DFT results

Task: estimate the r2SCAN result for intermetallic TiNbCuAl5 (No. 123) (-1% isotropic strain within the (001) plane).
Answer: out-of-plane strain normal to (001) 0.586 %

Q: What does PBEsol give for α-cristobalite GeO2 (No. 92) (+2.4% isotropic strain within the (001) plane)?
A: The out-of-plane strain normal to (001) is -0.936 %.

Q: What does PBEsol give for ordered Ba0.5Sr0.5Si2 (No. 119) (+0.75% isotropic strain within the (001) plane)?
A: The out-of-plane strain normal to (001) is -0.263 %.

Q: What does PBEsol give for Na2Ni2CS (No. 99) (-2% isotropic strain within the (001) plane)?
A: The out-of-plane strain normal to (001) is 2.436 %.

Task: estimate the PBE result for strontium copper oxide (SrCu2O3) (No. 65) (-1% isotropic strain within the (001) plane) (remark: doubtful).
Answer: out-of-plane strain normal to (001) 0.805 %

Q: What does PBEsol give for barium lead niobium oxide (BaPbNb2O6) (No. 99) (+1% isotropic strain within the (001) plane)?
A: The out-of-plane strain normal to (001) is -0.496 %.

Q: What does PBE give for MnCoNi6 (P4/mmm) (+4.5% biaxial strain in the (001) plane)?
A: The out-of-plane strain normal to (001) is -5.231 %.

Q: What does PBE give for barium zirconium titanium oxide (Ba2ZrTiO6) (No. 99) (-1% isotropic strain within the (001) plane)?
A: The out-of-plane strain normal to (001) is 0.912 %.

Q: What does r2SCAN give for W2Mo2GeSi7 (No. 99) (+1.2% isotropic strain within the (001) plane)?
A: The out-of-plane strain normal to (001) is -0.400 %.

Q: What does PBEsol give for strontium silver silicide (SrAg2Si2) (No. 139) (+2% isotropic strain within the (001) plane)?
A: The out-of-plane strain normal to (001) is -1.743 %.

Q: What does rev-vdW-DF2 give for Mn2AsCl (No. 99) (+2.4% isotropic strain within the (001) plane)?
A: The out-of-plane strain normal to (001) is -2.998 %.

Task: estimate the PBEsol result for Zr2Ga3Al3 (I-4m2) (+1.6% biaxial strain in the (001) plane).
Answer: out-of-plane strain normal to (001) -0.822 %

Task: estimate the PBEsol result for chalcopyrite In0.5Ga0.5P (+1.5% isotropic strain within the (001) plane).
Answer: out-of-plane strain normal to (001) -1.567 %

Q: What does PBEsol give for Pb4SnSe5 (I4/mmm) (-3% biaxial strain in the (001) plane)?
A: The out-of-plane strain normal to (001) is 0.508 %.

Q: What does PBEsol give for Na3Ag3O2I2 (P-4m2) (-2% biaxial strain in the (001) plane)?
A: The out-of-plane strain normal to (001) is 2.273 %.

Task: estimate the PBE result for KNbO3 (P4mm) (-0.8% biaxial strain in the (001) plane) (remark: doubtful).
Answer: out-of-plane strain normal to (001) 1.973 %

Q: What does PBEsol give for intermetallic NiCu2Zn (No. 123) (+0.8% isotropic strain within the (001) plane)?
A: The out-of-plane strain normal to (001) is -0.969 %.

Q: What does PBEsol give for lanthanum ruthenium cadmium boride (LaRu2Cd2B) (No. 123) (+4.5% isotropic strain within the (001) plane)?
A: The out-of-plane strain normal to (001) is -3.748 %.

Q: What does PBE give for Na2TaNbO6 (P4/m) (+3% biaxial strain in the (001) plane)?
A: The out-of-plane strain normal to (001) is -0.734 %.

Task: estimate the PBEsol result for indium manganese tin telluride (In2MnSnTe4) (No. 121) (+1.6% isotropic strain within the (001) plane).
Answer: out-of-plane strain normal to (001) -1.117 %

Q: What does PBEsol give for rubidium potassium magnesium fluoride (RbKMg2F6) (No. 123) (-0.8% isotropic strain within the (001) plane)?
A: The out-of-plane strain normal to (001) is 0.526 %.

Task: estimate the PBE result for sodium thulium oxide (NaTmO2) (No. 141) (+3% isotropic strain within the (001) plane).
Answer: out-of-plane strain normal to (001) -2.841 %

Q: What does PBEsol give for rutile-type VF2 (+0.5% isotropic strain within the (001) plane)?
A: The out-of-plane strain normal to (001) is -0.434 %.

Q: What does PBEsol give for In4Te2SeS (No. 119) (+4.5% isotropic strain within the (001) plane)?
A: The out-of-plane strain normal to (001) is -2.817 %.